Computed values

1. monoclinic ordered Hf$_{0.5}$Zr$_{0.5}$O$_2$ [P2$_1$/m], ε = +1% along [100], all other strain components zero: DFT-PBEsol (remark: doubtful) m$_h$* (harmonic average over directions) 1.206 m₀
2. tetragonal Ca$_2$BiTaO$_6$ [I4/m]: DFT-PBEsol m$_h$* (harmonic average over directions) 0.492 m₀
3. tetragonal ZrGeO$_4$ [I$\bar{4}$m2]: revTPSS (remark: doubtful) m$_h$* (harmonic average over directions) 5.186 m₀
4. hexagonal WSSe [P$\bar{6}$m2]: DFT (LDA) m$_h$* (harmonic average over directions) 0.715 m₀
5. rhombohedral ordered Ge$_{1.5}$Si$_{1.5}$N$_4$ [R3]: mBJ (remark: doubtful) m$_h$* (harmonic average over directions) 1.721 m₀
6. trigonal YGa$_2$Al$_3$N$_6$ [P3m1], +3% biaxial strain parallel to (11$\bar{2}$0): DFT-PBE m$_h$* (harmonic average over directions) 0.517 m₀, strain energy 22.14 meV/atom, direction-averaged in-plane stress σ$_{ip}$ (positive for tension) 9.602 GPa
7. trigonal In$_3$AlP$_3$As [P3m1], -0.75% axial strain in the [0001] direction: GLLB-SC m$_h$* (harmonic average over directions) 0.228 m₀
8. trigonal InB$_2$AlN$_4$ [P3m1]: DFT-PBE m$_h$* (harmonic average over directions) 0.614 m₀, modulus of rigidity (Hill average) 57.14 GPa, aggregate Young's modulus Y (VRH) 157.0 GPa, elastic stiffness coefficient c$_{11}$ 248.3 GPa, elastic stiffness coefficient c$_{12}$ 205.8 GPa
9. Mg2GeSiO6 [Cc], +1.2% uniaxial strain along [010]: DFT-PBE m$_h$* (harmonic average over directions) 4.153 m₀, strain energy 0.417 meV/atom, tension-positive uniaxial stress 1.158 GPa
10. orthorhombic Si$_2$CO$_6$ [C222]: DFT-PBE (remark: doubtful) m$_h$* (harmonic average over directions) 2.511 m₀
11. thortveitite-type Cd2As2O7 [C2/m], +0.75% biaxial strain in the (001) plane: DFT-PBE (remark: doubtful: the differences between the cells may be largely numerical noise or rounding) m$_h$* (harmonic average over directions) 1.721 m₀
12. InGaAl2O6 [Cm]: DFT (LDA) m$_h$* (harmonic average over directions) 2.598 m₀
13. ScNbO4 [Cmmm]: DFT-PBE m$_h$* (harmonic average over directions) 2.193 m₀, modulus of rigidity (Hill average) 90.14 GPa, aggregate Young's modulus Y (VRH) 232.3 GPa, Hill-averaged Poisson ratio 0.289, polycrystalline longitudinal sound velocity 8.116 km s⁻¹
14. InAl3O6 [R3], +1.5% biaxial strain in the (10-10) plane: DFT-PBE (remark: doubtful) m$_h$* (harmonic average over directions) 1.716 m₀
15. monoclinic LaLuAl$_2$O$_6$ [P2$_1$/c]: DFT-r2SCAN m$_h$* (harmonic average over directions) 1.460 m₀
16. trigonal Cs$_2$NaI$_3$ [P$\bar{3}$m1]: DFT-PBEsol m$_h$* (harmonic average over directions) 1.121 m₀, modulus of rigidity (Hill average) 4.92 GPa, aggregate Young's modulus Y (VRH) 12.94 GPa, elastic stiffness coefficient c$_{11}$ 15.55 GPa, elastic stiffness coefficient c$_{12}$ 7.78 GPa